DFT results

compound & symmetry & case & method & result \\
\hline
ZrGe2 & Fddd & - & r²SCAN & density 7.24 g cm⁻³; energy relative to competing phases 90 meV per atom; E_coh per atom 5.02 eV per atom; density of states at the Fermi level 0.33 per eV per atom \\
Cs2FeAuCl6 (cesium iron gold chloride) & I4/mmm & - & r2SCAN+U+rVV10 & calculated bandgap 0.54 eV \\
CoPtGa2O6 (cobalt platinum gallium oxide) & R-3m & - & r2SCAN+U & ΔEf -1.53 eV per atom \\
Fe12Pd4N3 (iron palladium nitride) & Pmm2 & - & r²SCAN & magnetic moment 1.87 μB per atom \\
vanadium disulfide & I-4m2 & double counting: fixed, bands: r2scan, kelvin: 600 & r2SCAN+DMFT at 600 K with a fixed double counting, paramagnetic & paramagnetic DMFT band gap 0.0 eV; maximum persistent local magnetic moment along one axis in the paramagnetic state (DMFT) 0.47 μB; largest instantaneous local magnetic moment along one axis from DMFT 1.81 μB \\
ReBr2Cl2 & Cmmm & - & r2SCAN+rVV10 & magnetic moment 0.00 μB per atom \\
Zr2TaW2C3 (zirconium tantalum tungsten carbide) & I4/mmm & (001) surface plane & r²SCAN & surface energy γ 2.10 J/m² \\
V33Cr3B16As6 & I4 & pair: Cr V & a learned potential & lowest energy to swap two atoms with a machine-learned force field (MLFF-optimized cells, not reoptimized by DFT) -0.02 eV; MLIP energy of the most stable alternative ordering relative to the crystal (smallest cells, or any cell if clearly below the crystal, relaxed with the MLIP but not DFT) 1 meV per atom \\
MgHfZn2 intermetallic & P4/mmm & - & r²SCAN & density 7.98 g cm⁻³; E_coh per atom 2.94 eV per atom; density of states at the Fermi level 0.335 per eV per atom \\
CaLuAgTe3 (calcium lutetium silver telluride) & P2_1/m & - & r2SCAN+rVV10 & V/N 28.9 A^3/atom \\
MgMnZr2O5N & P31m & - & r2SCAN+U & V/N 11.5 A^3/atom \\
Sc3HfH8 & Pm-3m & - & r²SCAN & V/N 8.9 A^3/atom \\
Fe2MoO6 & R3m & - & r2SCAN+U & spin-spiral stabilization energy relative to the most stable collinear configuration 12.7 meV per magnetic atom; turn angle per unit length of the magnetic spiral 365 ° per nm; spin-spiral period length 2π/q 10 Å; departure from collinearity between the closest mutually rotated neighbouring moments in the spiral 61 ° \\
MAX-phase Zr2GaC & - & - & r²SCAN & density 6.44 g cm⁻³; energy relative to competing phases 38 meV per atom; E_coh per atom 6.28 eV per atom; density of states at the Fermi level 0.30 per eV per atom \\
K2Fe2TiO6 & C2221 & - & r²SCAN & ΔEf -2.15 eV per atom \\
BeNiHfS4 & P3m1 & - & r2SCAN+rVV10 & maximum atomic magnetic moment μ_max 1.22 μB; spontaneous magnetization 0.01 T; unsigned degree of spin polarisation at EF 30 % \\
lithium metathiogermanate & Cmc2_1 & (010) surface plane & r²SCAN & surface energy γ 0.36 J/m² \\
Bi2B9S9 & P-3m1 & without spin polarization & r2SCAN+rVV10 & shear modulus of elasticity 26.5 GPa; E-modulus 66.2 GPa \\
FeRhO3 (iron rhodium oxide) & P6_3/mmc & - & PBE0 & maximum atomic magnetic moment μ_max 3.77 μB; spontaneous magnetization 0.00 T; energetic preference for ferromagnetism over the lowest-lying alternative ordering -266 meV per magnetic atom \\
Sc2Mn3Si & P63/mmc & j: 0.73, double counting: fixed, bands: r2scan, kelvin: 600 & r2SCAN+DMFT at 600 K with J = 0.73 eV and a fixed double counting & magnetic-ion contribution to the states at the poorer edge of the DMFT gap (0 if there is no gap or a wide band sets it) 0.00 % \\
BaGa2TiO6 & R3m & - & r²SCAN & ΔEf -2.73 eV per atom \\
potassium cyanide & R3m & - & r²SCAN & calculated minimum direct band gap 6.13 eV \\
GaNbO3 (gallium niobium oxide) & Pc & - & r²SCAN & magnetic moment 0.00 μB per atom \\
MgCd2ZnTe4 (magnesium cadmium zinc telluride) & I-42m & light: lamp, lifetime: 1, gap: HSE06, bands: semilocal & HSE06, with r2SCAN's spin-orbit correction & calculated cell absorber Eg 1.78 eV \\